Calculated properties

We ran DFT (r2SCAN) on Ag2P3 [#12] and found that its energy of formation is -0.03 eV/atom. When Ba3Mn2Fe2O8 [P1] is calculated with DFT (r2SCAN), the energy of formation is -2.25 eV/atom. When TlLaSe2 [#194] is calculated with r2SCAN+rVV10, the energy of formation is -1.64 eV/atom. We ran hybrid DFT (HSE06) on CsPdBr3 [#221] and found that its energy of formation is -1.01 eV/atom. We ran r2SCAN+U on MnVO(PO4) [#2] and found that its energy of formation is -2.47 eV/atom. We ran DFT-PBE on Pt3Al2 [Pnma] and found that its energy of formation is -0.92 eV/atom. We ran r2SCAN+rVV10 on Ba3LaSb3 [#9] and found that its energy of formation is -1.38 eV/atom. When TlOs2O6 [#227] is calculated with DFT-PBE, the energy of formation is -1.00 eV/atom.